r2SCAN+rVV10 run on CuHg2AlTe4 (Pmn21), (100) surface finished: surface energy γ = 0.34 J/m²
r2SCAN+rVV10 run on Ba2P2O7 (Pnma), (111) surface finished: surface energy γ = 0.76 J/m²
r²SCAN run on cubic Sc2Ir2O7 (331) surface (Fd-3m) finished: surface energy γ = 1.63 J/m²
r²SCAN run on orthorhombic ZrTiIr (121) surface (Imma) finished: surface energy γ = 2.34 J/m²
r2SCAN+rVV10 run on Ruddlesden-Popper barium orthoplumbate (100) surface finished: surface energy γ = 0.94 J/m²
r²SCAN run on cubic Hf4BN3 (100) surface (Pm-3m) finished: surface energy γ = 1.68 J/m²
r²SCAN run on tetragonal La2MgRh4Ge3 (111) surface (P-4m2) finished: surface energy γ = 1.32 J/m²
r2SCAN+rVV10 run on orthorhombic Ca3PbTe4 (010) surface (Cmmm) finished: surface energy γ = 0.43 J/m²